compound; case; functional; remark; result
a-Si3N4 (4.3 F nm⁻², 4.3 NH nm⁻²); etch step (*N)3SiF + H(g) → (*N)2SiHF + *N• (H• breaking the Si-N back bond, from the Si side), pre-reaction Si–F 1.58 Å, Si–N 1.73/1.77/1.80 Å at the reacting Si, 1.80 Å bond cleaved, 1.16 nm² in-plane cell; RPBE//r2SCAN+rVV10; "not checked against measurements; one patch of a glass that a learned potential made; one site of one small amorphous model; the surface is metastable, as it has a lower form"; energy of adsorption before reaction (negative = favourable) -0.01 eV
amorphous InGaZnO4 quenched at 3 K/ps; O atom (neighbours Ga at 1.83 Å (which has 4 O), Zn at 1.88 Å (4 O), Zn at 2.02 Å (4 O)), quenched structure 7, no defects, broadening of 1 eV, energy axis shifted so the ZnO peak matches experiment; LAK with a full core hole on r2SCAN geometries; "such values missed their lab check; a learned potential made the glass"; "E_onset (O K-edge, σ = 0.25 Mb) 532.05 eV; center of gravity of the O K-edge absorption from 528 to 548 eV 538.60 eV; O K-edge XAS peak position (1st of 4 peaks) 534.3 eV; O K-edge NEXAFS peak energy (2nd peak out of 4) 536.0 eV; photon energy at the 3rd of 4 O K-edge absorption maxima 539.8 eV; location of the 4th of 4 maxima in the O K-edge absorption cross-section 542.2 eV"